{"formula": "AlMnCl₆", "sg": "C2/m", "xc": "rev-vdW-DF2", "ΔE_f [eV/atom]": -1.39}
{"formula": "In3SiCP2N", "sg": "Pm", "xc": "GGA-PBEsol", "theoretical band gap [eV]": 0.00}